Computed values

Compound, Symmetry, System, Method, Remark, Result
Cs2K2ZnSb2, #166, "point defect V_{Sb}^0, 28 atoms per supercell", DFT (PBEsol), "doubtful: the moment doesn't fit the electron count, so bands are partly filled on this k-mesh", total magnetization of the cell 0.750 μB; maximum local spin moment 0.042 μB
tavorite-type LiPVO4F, -, "point defect Mo_{V} (site 1 of 2), 25% Mo-doped", hybrid DFT (HSE06), -, lattice constant a 5.220 Å; b lattice parameter 5.324 Å; c 7.349 Å; mean distance between the dopant and its 6 nearest neighbours 2.074 Å; relative change in volume per atom 2.099 %
MnFe2Al, Fm-3m, "Ti substituting for Mn, 1 in 8", DFT (r2SCAN), not the ground state; doubtful, density of states N(E) averaged over approximately E_F ± 0.4 eV 0.958 states/eV per atom; spin polarization near the Fermi level -48.38 %; total magnetization of the cell 56.9 μB; maximum local spin moment 2.830 μB
Zr3NiCu2Al3, #189, "(10-10)-oriented surface, 11.2 Å thin film", DFT (r2SCAN), -, E_vac − E_F 3.34 eV
Ba2YS3, #164, "(11-20)-oriented surface, 12.5 Å thin film", DFT (r2SCAN), -, E_vac − E_F 1.78 eV
Al3GaS4I4, #8, -, rVV10, -, orientationally averaged effective hole mass (harmonic average) 0.782 m₀; G_Hill 12.82 GPa; Hill-averaged Young's modulus 31.99 GPa; max. Γ phonon freq. (computed cell) 413.7 cm-1; ΔE_mix vs. Pmn21 GaSI and Pmn21 AlSI 0.661 meV atom⁻¹; Poisson's ratio (Voigt–Reuss–Hill average) 0.248
MoPt2Si3, #26, "point defect Pt_{Si}^0 (next to 2 Mo, 4 Pt and 2 Si), vs. pure elements, 24 atoms/cell", DFT (r2SCAN), -, formation enthalpy 2.11 eV
RbGeVCl6, #149, "(11-20)-oriented surface, 6.5 Å thin film", HLE16, -, conduction band minimum below the vacuum level 6.83 eV
BaWO4, C2/c, "Co substituting for W, 1 in 4", r2SCAN+rVV10, -, total magnetization of the cell 3 μB; maximum local spin moment 1.663 μB
Mg4Cu2Zn, #166, -, r2SCAN+D3(BJ)-ATM, -, density of states N(E) averaged over approximately E_F ± 0.2 eV 0.277 states/eV per atom
La2ZnCrO6, #148, "point defect Ga_{Zn}, substitution level 1/4", vdW-DF-cx+U, -, total magnetization of the cell 8.999 μB; maximum local spin moment 2.801 μB
Ta6Nb, C2/m, "(100) surface, 5.1 Å film", hybrid DFT (HSE06), -, E_vac − E_F 4.08 eV
NpNi2Si2, #139, "point defect C_{i}^0, 40 atoms per supercell", DFT (LDA), doubtful: the result may have an error that comes from the set-up or the analysis, maximum local spin moment 3.210 μB
Y3Au7Ga4, #2, "point defect Hg_{Ga} (5-fold site), substitution level 1/8", hybrid DFT (HSE06), -, density of states N(E) averaged over approximately E_F ± 0.4 eV 0.393 states/eV per atom
In2HfSe3, P21/m, "neutral Hf interstitial, 48-atom cell", DFT (LDA), -, calculated occupied-unoccupied gap 0.000 eV
B-Nb2O5, C2/c, "Y substituting for Nb, 1 in 8", DFT (PBEsol), -, total magnetization of the cell 1.999 μB; maximum local spin moment 0.556 μB